Computed values

Within rev-vdW-DF2, TiCpCl2 adsorbed on Si/Ti-terminated Ti5Si3(0001) (remark: the program warned about an electronic state; an adsorbate's ring lies on the surface, and has nearly left its metal) is found to have a shortest Ti_ads–Ti_surf distance of 2.57 angstrom, a minimum adsorbate–surface Ti–Si distance of 2.70 angstrom, a minimum adsorbate–surface C–Ti distance of 2.26 angstrom, a minimum adsorbate–surface Cl–Ti distance of 2.42 angstrom, a largest C-C bond length inside the adsorbate of 1.46 angstrom and a Ti-C bond length of the adsorbed species of 2.54 angstrom.